DFT results

Formula	Space group	System	Theory	Remark	Substitution energy E<sub>sub</sub> [eV]
monoclinic ordered Sn<sub>0.1</sub>Ge<sub>0.9</sub>	Cm, monoclinic	Si at the Ge position (site 8 of 9), 1 of 27 replaced	PET-OMat-S (machine-learned potential)	-	0.12
rhombohedral Ti<sub>2</sub>NiMnO<sub>6</sub>	R3, rhombohedral	vanadium at the Ti position (site 1 of 2), 1 of 8 replaced	PBEsol	not the ground state	1.90
cubic TiSrLiH<sub>6</sub>	F-43m, cubic	Sn at the Ti position, 1 of 4 replaced	PBE	doubtful: it includes the strain energy of another functional's geometry	0.80
monoclinic ordered MgGe<sub>0.5</sub>Si<sub>0.5</sub>N<sub>2</sub>	P2<sub>1</sub>, monoclinic	Al at the Si position, 1 of 4 replaced	PBEsol+D3	doubtful: it includes the strain energy of another functional's geometry	2.32
SnCs<sub>2</sub>I<sub>6</sub> double perovskite	-	Ti at the Sn position, 1 of 4 replaced	LDA	doubtful: it includes the strain energy of another functional's geometry	-2.29
orthorhombic NiCoF<sub>4</sub>	Cmmm, orthorhombic	Cr at the Co position, 1 of 4 replaced	LDA	doubtful: it includes the strain energy of another functional's geometry	-2.22
NbAsP	C2/m	Se substituting for P, 1 in 12	PBE	doubtful: it includes the strain energy of another functional's geometry	0.20
delta-MoN	P6<sub>3</sub>mc, hexagonal	Cl at the N position (site 2 of 2), 1 of 16 replaced	LDA	doubtful: it includes the strain energy of another functional's geometry	4.16
monoclinic ordered Al<sub>0.5</sub>Ga<sub>0.5</sub>As	Cm, monoclinic	Ge at the Ga position (site 3 of 3), 1 of 9 replaced	revPBE+D3(BJ)	doubtful: it includes the strain energy of another functional's geometry	1.29
Ru2CoCuAl8	P4/mmm	Pd substituting for Ru (next to 8 Al and 2 Co), 1 in 8	r2SCAN+rVV10	-	0.51
stannite-type ZnCu<sub>2</sub>GeTe<sub>4</sub>	-	Ni at the Cu position, 1 of 8 replaced	PBEsol	-	0.19
cubic VNaKF<sub>6</sub>	F-43m, cubic	Ta at the vanadium position, 1 of 4 replaced	PBEsol	doubtful	-1.83